DFT results

crystal & space group & theory & remark & highest-frequency Γ mode without LO–TO splitting [cm-1] \\
\hline
ordered Na0.5Li0.5ZnP & P6_3mc, hexagonal & r2SCAN+rVV10 & without LO-TO splitting & 458 \\
LaSeCl & Pnma, orthorhombic & r2SCAN+rVV10 & without LO-TO splitting & 240 \\
sodium calcium lanthanum nitride NaCaLaN2 & P3m1, trigonal & r2SCAN+rVV10 & without LO-TO splitting & 449 \\
lithium calcium magnesium arsenide Li5Ca4MgAs5 & R3m, rhombohedral & r2SCAN+rVV10 & without LO-TO splitting & 450 \\